Ga4Al4As7Sb in Pm, #6, -3% uniaxial strain along [001], other dimensions held | PBE+D4 | electron effective mass m* 0.08 m_0
Ba3ZrTi2O9 in Pmm2, #25 | DFT (LDA) (remark: doubtful) | reciprocal of the direction-averaged inverse hole effective mass 1.259 m_0
Cd6S3Se2Te in P31m, -3% uniaxial strain along [1-100] | PET-OMAD-S (machine-learned potential) | atomic volume 27.0 Å^3/atom
Bi2RuFeO6 in C2/m, #12, at 3 GPa | DFT-PBEsol (remark: doubtful) | atomic volume 11.8 Å^3/atom
NiAgAl6 in P-6m2, #187 | DFT-PBEsol | N(E) within ~0.2 eV of EF 0.509 states/eV per atom
MnCoPt in I4mm, #107 | DFT (LDA) | N(E) within ~0.4 eV of EF 1.290 states/eV per atom | max. atomic spin moment ms 2.648 Bohr magnetons
cubic SrTiO3, +1.6% uniaxial strain along [110] | hybrid DFT (HSE06) | calculated lowest direct bandgap 3.518 eV; vs measured: unstrained SrTiO3 (cubic perovskite, Pm-3m): smallest direct gap 3.75 eV (Γ-Γ)
Fe4Co3Ni in I4/mmm, +2.4% biaxial strain in the (100) plane | DFT-PBEsol | total magnetic moment per atom 2.17 μB/atom